compound  space group  theory  remark  longitudinal speed of sound in a polycrystal [km/s]  transverse speed of sound in a polycrystal [km/s]  elastic Debye temperature [K]
half-Heusler AsCdNa  -  PBEsol  -  3.941  2.251  261.7
AuCu2Ag  Pmmm  PBEsol  -  4.043  1.781  247.7
CoCu3Ni2Sn6  #148  PBEsol  -  4.500  2.315  298.0
CoLa2RhSi6  #38  PBEsol  -  6.133  3.506  451.2
CsBeAs  P4/nmm  WC  -  2.303  1.538  169.5
CNTaV3  #44  PBEsol  -  6.577  3.536  519.6
Cu4InZr  #216  MACE-MPA-0 (machine-learned potential)  -  4.512  2.234  304.4
Na4AuCl3  Pm-3m  PET-MAD-S 1.6 (machine-learned potential)  -  3.464  1.875  218.2
Mg3HgSe4  P-43m  PBEsol  -  3.860  1.791  200.7
Cr2MoV3W2  #107  PBEsol  -  5.947  3.010  422.2
Zr2Ti3VO2  Imm2  PBEsol  -  6.687  3.657  503.6
V3P  Pm-3n  PBEsol  -  8.036  4.622  668.9
OSc3Zr  #221  PET-OMAD-S (machine-learned potential)  -  5.338  2.654  339.0
ordered Ti3Mo1.5W0.5Al  #107  PBEsol  -  5.572  2.639  353.5
Zn3Cd2In2S8  F222  PBEsol  -  4.296  2.234  263.4
TlInCd2F4Cl2  I4mm  rVV10  -  3.098  1.351  162.9
Hf6Sc2In  Immm  PBEsol  -  3.823  2.068  246.8
InGa4Sb2P3  Cm  PET-MAD-S 1.6+D3(BJ) (machine-learned potential)  -  4.764  2.736  313.4
NbVB8  C2/m  PBEsol  doubtful: it relaxed to a cell whose proportions differ from the given one's by over 8%  10.85  6.774  1094
antifluorite K2S  -  PET-OMAD-S (machine-learned potential)  -  4.248  2.394  247.5
HgRb2Te  #225  PET-OMat-S (machine-learned potential)  -  2.139  1.243  118.3
Ti3MoW2Ge2Si  Amm2  HSE06  -  5.848  3.115  417.6
ordered In0.5Al0.25Ga0.25Se  #121  HSE06  -  3.427  2.089  232.4
Ba3CaP4As4  Cm  r²SCAN  doubtful: it relaxed to a cell whose proportions differ from the given one's by over 8%  4.073  2.242  249.6
TiHf2NbC2  Pm  PBEsol  -  5.048  2.591  353.1
AlGa4InP4Sb2  #1  PET-OMAD-S (machine-learned potential)  -  4.908  2.750  318.4
Ge2Mo2SiTi3W  #38  HSE06  -  6.117  3.232  433.7
O3SiZn  #221  MACE-MPA-0 (machine-learned potential)  -  8.379  4.679  750.3
AuLaSi  #51  PBEsol  -  3.810  1.822  215.8
NiSbTe  #31  PBEsol  -  4.314  2.254  270.7
Ba2SrSi6  R-3  r²SCAN  -  5.256  3.157  356.1
CoSbZn  #216  MACE-MPA-0 (machine-learned potential)  -  4.059  1.957  254.1